First-principles data

Within RS-DDH, SrLa2HfO6 [No. 146] is found to have a calculated Eg^dir of 6.778 eV.